Simulation summary

Calculations on TiCl4 adsorbed on a-HfO2 slab with 6.7 surface OH per nm² (1.19 nm² cell) with transition-state theory on rev-vdW-DF2//r²SCAN+rVV10 (remark: not checked against measurements; includes a surface proton's move; one patch of a glass that a learned potential made; the adsorbed molecule has a nearly broken bond) yield an Arrhenius activation energy for molecular desorption (250 °C) of 1.63 eV, a lg(k_des/s⁻¹), molecular desorption, T = 150 °C of -1.1, a lg(k_des/s⁻¹), molecular desorption, T = 250 °C of 2.6, a lg(k_des/s⁻¹), molecular desorption, T = 350 °C of 5.1 and a lg(k_des/s⁻¹), molecular desorption, T = 450 °C of 6.9.
Calculations on Sn on In's site next to a vacancy of Zn in InGaZnO4 (space group P2/m) (Ga and Zn ordered in rows, charge 0, spin 1/2, on the In site with 6 O at a mean 2.19 Å, about C1 symmetry, nucleus: O with 2 Ga at 1.89 to 1.91 Å and 1 Zn at 2.04 Å, 2.71 Å from the atom with the most spin) with r²SCAN on HSE06 geometries (remark: this charge is never the stable one; in a test radical the isotropic part was over 25% off the all-electron value) yield a ¹⁷O Fermi contact term of -2.14 MHz and an anisotropic ¹⁷O hyperfine coupling constant b (A∥ = a + 2b) of -6.73 MHz.
With CCSD(T)//ωB97X-D3(BJ), we obtain for the gas-phase dissociative ionization e⁻ + C2F5Cl → CF3CFCl + F⁺ + 2 e⁻ (parent molecule: chloropentafluoroethane) a 0 K thermochemical threshold energy of 22.30 eV.
With harmonic transition-state theory on r²SCAN+rVV10//rev-vdW-DF2, we obtain for MoO(OH)I2(ads) → MoO2I2(ads) + H(ads) on the Mo(111) surface (remark: the same calculation in rev-vdW-DF2 missed its lab check on barriers; the barrier may be far too high, as the path may not begin at the reactant's lowest pose) a log10 of the forward rate coefficient in s⁻¹ at 200 °C of -7.1, a log10 of the forward rate coefficient in s⁻¹ at 300 °C of -3.6 and a log10 of the forward rate coefficient in s⁻¹ at 400 °C of -1.2.
Calculations on gaseous Ir(CO)3(NO) (name: tricarbonyl(nitrosyl)iridium) with ωB97M-V//ωB97X-D3(BJ) yield a change in cation energy upon geometry optimization from the neutral structure of -1.19 eV and an anion relaxation energy (E_relaxed − E_neutral geometry) of -1.01 eV.
Calculations on a complex of the H interstitial and a Si-on-Hf substitution in HfZrO4 (HZO) (space group No. 7) (polar orthorhombic phase, Hf and Zr in alternate (001) planes, charge +1, C1 symmetry, local vibrational mode: the highest of 2, mainly a stretch of O-H) with PBEsol at r²SCAN's lattice (remark: the structure may be metastable in r2SCAN) yield a harmonic wavenumber ν̃ of 3221 cm^-1.
Calculations on FeB-type TiSi (space group Pnma) with hybrid DFT (HSE06) (remark: not checked against measurements) yield a ρ₀λ product along a (constant mean free path approximation) of 35.9 ×10⁻¹⁶ Ω m², a resistivity–mean free path product for transport along b, constant-λ approximation of 32.7 ×10⁻¹⁶ Ω m², a ρ₀λ product along c (constant mean free path approximation) of 35.7 ×10⁻¹⁶ Ω m² and a directionally averaged resistivity–mean free path product, constant-λ approximation of 34.7 ×10⁻¹⁶ Ω m².
Calculations on the gas-phase dissociative ionization e⁻ + Al(nBu)Cl2 → AlCl2⁺ + nBu + 2 e⁻ with PBE0-D3(BJ)//ωB97X-D3(BJ) (remark: not checked against measurements) yield a 0 K thermochemical threshold energy of 11.23 eV.
With rev-vdW-DF2, we obtain for the reaction Ni(acac)* → Ni(CH3C(O)CHC(CH2)O)* + H* on Ni/Si-terminated NiSi(111) (acac: acetylacetonate) (remark: this method puts whole depositions too far uphill) an energy of reaction with all species adsorbed separately of -0.01 eV.
Calculations on an O atom (bonded to C, and to Ga of the surface) of intact adsorbed acetic acid on clean (10-10) surface of GaN (coverage 1.01 per nm²) with HSE06 ΔSCF on r²SCAN+rVV10 geometries (remark: its lab check passed, but had no case like this; at best metastable, as a reacted form is lower) yield an O 1s BE (vs. E_vac of the adsorbate-free surface, one-point calibration to experiment) of 535.13 eV.
With hybrid DFT (HSE06), we obtain for HfO2 in the tetragonal P42/nmc phase with 3.12% silicon and 3.12% tin substitution on the cation sublattice (stress-free, one quasi-random Hf30SiSnO64 cell) (remark: not checked against measurements; the tetragonal cell is distorted, and is tetragonal only on average) a min(apc, bpc, cpc) of 5.056 angstrom, an intermediate pseudocubic lattice parameter of 5.071 angstrom and a longest pseudocubic lattice constant of 5.208 angstrom.
With HSE06 + Boltzmann transport with a constant relaxation time, we obtain for K2Hg7 (space group P-3m1) (r2SCAN structure) (remark: the same calculation in r2SCAN missed its lab check on Hall coefficients for a constant mean free path) a low-field Hall coefficient R0 for H ∥ a at T = 295 K of -0.796 ×10⁻¹⁰ m³/C, a RH (ordinary, B → 0, B ∥ c, T = 295 K, negative if electron-like) of 3.54 ×10⁻¹⁰ m³/C and an ordinary RH at 295 K (low-field limit, directional average, negative if electron-like) of 0.649 ×10⁻¹⁰ m³/C.